LDA gives Ge3Si3C4 in Imm2, #44 a density of states within about 0.4 eV of the Fermi level of 0.129 states/eV per atom.

SG4 gives AlB2-type YB2 a density of states within about 0.4 eV of the Fermi level of 0.347 states/eV per atom.

WC gives a neutral missing Cu atom in CuAuRh2Mg4 in R-3m, #166 (32-atom simulation cell) a density of states within about 0.4 eV of the Fermi level of 0.371 states/eV per atom.

r2SCAN gives NbTi5C2N4 in P3m1, #156 a density of states within about 0.4 eV of the Fermi level of 0.333 states/eV per atom.

HSE06+D3(BJ) gives a neutral interstitial O atom in AsP in P3m1, #156 (36-atom simulation cell) a density of states within about 0.4 eV of the Fermi level of 0.153 states/eV per atom.

HSE06 gives W incorporated on the Zr sublattice in InAuZr in P63mc, #186 (1 of 12 replaced) a density of states within about 0.4 eV of the Fermi level of 0.277 states/eV per atom.

r2SCAN gives Mg incorporated on the Ca sublattice in Nb2CaSrO6 in I-42m, #121 (1 of 4 replaced) a density of states within about 0.4 eV of the Fermi level of 0.311 states/eV per atom.

PBEsol predicts that Ni3Pt3Ti2 in Pmmm, #47 has a density of states within about 0.4 eV of the Fermi level of 0.564 states/eV per atom.

SOGGA11 gives Co6FeGe in P-6m2, #187 a density of states within about 0.4 eV of the Fermi level of 1.463 states/eV per atom, a spin polarisation near the Fermi level of -22.95 % and a largest spin moment on one atom of 2.213 μB.

MS-B86bl gives Zn incorporated on the Fe sublattice in Fe4TaHf in F-43m, #216 (1 of 16 replaced) a density of states within about 0.4 eV of the Fermi level of 0.758 states/eV per atom, a spin polarisation near the Fermi level of -17.22 % and a largest spin moment on one atom of 1.973 μB.

SG4 predicts that Y3Pd4Ga4 in C2/m has a density of states within about 0.4 eV of the Fermi level of 0.554 states/eV per atom.

SOGGA gives a neutral missing Zr atom in a sheet of ZrCl (36-atom simulation cell) a density of states within about 0.4 eV of the Fermi level of 0.482 states/eV per atom.